## bare θ-TaN(0001), ending in Ta, surface Ta atom (bonded to H and 3 N; level with the adsorbate-free surface's top heavy atom) beside reacted EtOH (split into C2H5O (on Ta) and H (on Ta)), coverage 1.12 per nm²
r2SCAN ΔSCF on r2SCAN+rVV10 geometries results
remark: its lab check passed, but had no case like this; the surface is metastable, as it has a lower form; other products may be lower
Ta 4f7/2 binding energy shift relative to the substrate peak: -0.94 eV
initial-state contribution to the Ta 4f7/2 core-level shift relative to the substrate peak: -0.49 eV
Ta 4f7/2 core-level shift from the substrate line (final-state part only): -0.45 eV